{"compound": "c-diindium trioxide", "system": "(Ga_In–Mg_In) defect complex, charge 0, spin 1/2, on the In site with 6 O at a mean 2.18 Å and the In site with 6 O at a mean 2.19 Å, about C1 symmetry, nucleus: In with 5 O at 2.11 to 2.20 Å, 2.57 Å from the atom with the most spin", "method": "HSE06", "remark": "a lower, rearranged state exists", "quadrupolar coupling constant C_Q of ¹¹⁵In [MHz]": -138, "quadrupole asymmetry parameter": 0.55, "net spin within the atom's Voronoi cell [electrons]": -0.004, "atomic s spin population ρ_s (PAW sphere) [electrons]": -0.008, "p-projected spin magnetization within the atom's PAW sphere [electrons]": -0.006, "N_d↑ − N_d↓ in the atom's PAW sphere [electrons]": 0.006}